Simulation summary

[HSE06] In2Te2S (No. 44): calculated band gap = 1.82 eV